Calculated properties

zinc-blende gallium monoarsenide (space group No. 216), interstitial oxygen atom, q = -2, n_def = 1 × 10²⁰ cm⁻³, no scattering by free carriers / PBEsol (partly with r²SCAN force constants) + T-matrix and Boltzmann transport (remark: the same calculation in r2SCAN missed its lab check on dopants that give free carriers; the defect's scattering is probably a little low) / k_L (T = 300 K, boundary scattering length 20 nm) 4.36 W/mK / k_L (T = 300 K, boundary scattering length 100 nm) 7.93 W/mK / k_L (T = 300 K, boundary scattering length 1000 nm) 13.7 W/mK
gas-phase dipolar dissociation e⁻ + Ir(SiH3)(CO)3 → Ir(SiH3)(CO)2⁻ + CO⁺ + e⁻ / CCSD(T)//ωB97X-D3(BJ) (remark: not checked against measurements) / thermochemical threshold E_th(0 K) 13.79 eV
dissociative electron attachment to gas-phase CoOI2 yielding CoOI⁻ + I / CCSD(T)//ωB97X-D3(BJ) (remark: not checked against measurements; a ground state's spin is unsure) / thermochemical threshold E_th(0 K) -2.32 eV
RhSe2 (rhodium diselenide) (space group No. 62), relaxed using the r2SCAN functional, b the shortest axis and a the longest / PBEsol + Boltzmann transport with a constant mean free path (remark: the same calculation in r2SCAN missed its lab check; it has a gap, or nearly one, in some functional, so may be no metal) / 295 K ordinary Hall coeff. (low field, B along a, − for electrons, + for holes) 3.16 ×10⁻¹⁰ m³/C / normal Hall coefficient at 295 K (low field along b, negative for n-type conduction) -21.1 ×10⁻¹⁰ m³/C / low-field ordinary Hall coefficient R_H at 295 K for B ∥ c -10.2 ×10⁻¹⁰ m³/C / directionally averaged low-field Hall coefficient R_0 at T = 295 K -9.38 ×10⁻¹⁰ m³/C
S substituting for Ti at the coincidence interface of C54 TiSi2(001) with bcc Ta(110), one solute atom per 1.18 nm², matched at 6:15 surface cells, rotated by 10.7°, Ta strained by 1.6% and 0.2%, with a the shortest axis and c the longest / DFT (PBEsol) (remark: the same calculation in r2SCAN missed its lab check; an idealized interface, with no sites tried inside the Ta; the conductor would break within itself first) / Rice-Wang strengthening energy per solute atom (positive = strengthening, negative = embrittling), solute remaining on the TiSi2 surface -1.17 eV
HF-aided reaction of Si(NH2)3-NHSiH3 (SiN cluster model) with liquid water to break the Si-N bond, with 3 extra explicit water molecules and 1 M etchant, via an associative route / LC-ωPBE-D3(BJ)/SMD//B3LYP-D4 (remark: this method missed its lab check; the change with temperature is unreliable; ωB97M-V's Si-N barriers are far below those from measured etch rates) / lg(k/s⁻¹) per bond from Eyring theory at 80 °C and c(etchant) = 1 mol/L 7.6
monoclinic gallium sesquioxide, zinc-on-gallium substitution, orientational average, q = -1 defects at 1x10^20 cm^-3 on fourfold (tetrahedral) Ga sites, ignoring scattering from mobile carriers / HSE06 (partly with r²SCAN force constants) + T-matrix and Boltzmann transport (remark: the same calculation in r2SCAN missed its lab check on dopants that give free carriers; the defect's scattering is probably a little low; probably a little high, from the phonon mesh) / drop in κ_lat at T = 300 K 4.6 % / increase in inverse thermal conductivity at 300 K 3.0 m K/kW
bare Si(100)-p(2×2) buckled-dimer surface, etch step (*Si)2(*SiBr)SiBr → (*Si)2SiBr2 + *Si (Br moving from its neighbour; once the site has reacted with 1 Br2), 1.18 nm² surface cell / HSE06-D3(BJ)//r²SCAN+rVV10 (remark: not checked against measurements; other bonds change too; the product isn't quite the equation's) / reaction energy 0.43 eV